DFT results

amorphous InGaZnO₄ surface carrying 6.9 × 10¹⁴ OH/cm², band of the bend of OH bonded to Ga and In (the 2nd highest in wavenumber of 4 such; one mode per cell) at the reacting site after the step O-H* + WF6 → O-WF5* + HF, cell area 1.2 nm²; r²SCAN+rVV10 (remark: such values missed their lab check in r2SCAN+rVV10; one small patch, and a learned potential made the glass; the product may have lower forms); harmonic wavenumber 1032 cm-1; harmonic wavenumber with D in place of H 771 cm-1
Si(100)-(2×1), with one H on each dimer atom, band of the Si-Cl stretch of Cl bonded to Si (one mode per cell) at the reacting site after the step Si-H* + HfCl4 → Si-Cl* + HfHCl3, 1.2 nm² cell; DFT (PBEsol) (remark: the product may have lower forms); harmonic wavenumber 515 cm-1